First-principles data

Calculations on In<sub>3</sub>IrY<sub>4</sub> (P4/mmm) with DFT (r2SCAN) yield a resistivity times mean free path along worst axis of 38.7 ×10⁻¹⁶ Ω m² and a spin polarisation of current of 5 %.

Calculations on Pd<sub>2</sub>Pt<sub>5</sub>V (Pbam) with DFT (r2SCAN) yield a resistivity times mean free path along worst axis of 16.7 ×10⁻¹⁶ Ω m² and a spin polarisation of current of 7 %.

Calculations on Ca2Pt5Ge3 (Ibam) with DFT (r2SCAN) yield a resistivity times mean free path along worst axis of 23.2 ×10⁻¹⁶ Ω m².

Calculations on C<sub>3</sub>In<sub>3</sub>Nb<sub>2</sub>Sc<sub>4</sub> (C2/c) with DFT (r2SCAN) yield a resistivity times mean free path along worst axis of 89.5 ×10⁻¹⁶ Ω m².

With DFT (r2SCAN), we obtain for BaIn<sub>3</sub>Ni (I4mm) a resistivity times mean free path along worst axis of 18.7 ×10⁻¹⁶ Ω m².

Calculations on CoNb<sub>4</sub>Ru<sub>5</sub> (C2/m) with DFT (r2SCAN) yield a resistivity times mean free path along worst axis of 28.3 ×10⁻¹⁶ Ω m² and a spin polarisation of current of 7 %.

Calculations on CoInNbS<sub>3</sub> (P2<sub>1</sub>/m) with DFT (r2SCAN) yield a resistivity times mean free path along worst axis of 707 ×10⁻¹⁶ Ω m².

Calculations on Al<sub>2</sub>La (P6/mmm) with DFT (r2SCAN) yield a resistivity times mean free path along worst axis of 26.1 ×10⁻¹⁶ Ω m².

With DFT (r2SCAN), we obtain for P<sub>4</sub>Ta<sub>5</sub> (I4/m) a resistivity times mean free path along worst axis of 44.8 ×10⁻¹⁶ Ω m².

Calculations on AuIr<sub>3</sub>La<sub>2</sub>Sn<sub>4</sub> (P-4m2) with DFT (r2SCAN) yield a resistivity times mean free path along worst axis of 66.3 ×10⁻¹⁶ Ω m².

With DFT (r2SCAN), we obtain for Ba<sub>4</sub>Ca<sub>3</sub>Sr<sub>2</sub> (C2/m) a resistivity times mean free path along worst axis of 120 ×10⁻¹⁶ Ω m² and a spin polarisation of current of -16 %.

With DFT (r2SCAN), we obtain for Cu<sub>7</sub>La<sub>2</sub>Rh<sub>3</sub> (P2/m) a resistivity times mean free path along worst axis of 32.1 ×10⁻¹⁶ Ω m².

Calculations on Ba<sub>3</sub>NbO<sub>9</sub>Sc<sub>2</sub> (P-3m1) with DFT (r2SCAN) yield a resistivity times mean free path along worst axis of 191 ×10⁻¹⁶ Ω m² and a spin polarisation of current of -100 %.

Calculations on Os<sub>2</sub>Ti<sub>5</sub> (R-3m) with DFT (r2SCAN) yield a resistivity times mean free path along worst axis of 21.6 ×10⁻¹⁶ Ω m².

With r2SCAN+rVV10, we obtain for As<sub>3</sub>In<sub>4</sub>Se (I-42m) a resistivity times mean free path along worst axis of 31.6 ×10⁻¹⁶ Ω m².

With DFT (r2SCAN), we obtain for ErHg<sub>2</sub> (P6/mmm) a resistivity times mean free path along worst axis of 16.1 ×10⁻¹⁶ Ω m² and a spin polarisation of current of 8 %.

Calculations on ScAuGa (P-62m) with DFT (r2SCAN) yield a resistivity times mean free path along worst axis of 370 ×10⁻¹⁶ Ω m².

With r2SCAN+rVV10, we obtain for Hf<sub>2</sub>Sb<sub>3</sub>Te (Cm) a resistivity times mean free path along worst axis of 36.9 ×10⁻¹⁶ Ω m².

With DFT (r2SCAN), we obtain for Y2CoRhAl (Imm2) a resistivity times mean free path along worst axis of 52.5 ×10⁻¹⁶ Ω m².

Calculations on YMg5In6 (Immm) with DFT (r2SCAN) yield a resistivity times mean free path along worst axis of 13.7 ×10⁻¹⁶ Ω m².

Calculations on BaMgGaAl2 (Imm2) with DFT (r2SCAN) yield a resistivity times mean free path along worst axis of 32.5 ×10⁻¹⁶ Ω m².

With DFT (r2SCAN), we obtain for Ga<sub>3</sub>RhY<sub>4</sub> (Pmm2) a resistivity times mean free path along worst axis of 61.7 ×10⁻¹⁶ Ω m² and a spin polarisation of current of 1 %.

With r2SCAN+rVV10, we obtain for P<sub>2</sub>Sb (C2/m) a resistivity times mean free path along worst axis of 118 ×10⁻¹⁶ Ω m².

Calculations on As<sub>2</sub>C<sub>2</sub>Hf<sub>3</sub>Ti (P3m1) with DFT (r2SCAN) yield a resistivity times mean free path along worst axis of 40.6 ×10⁻¹⁶ Ω m².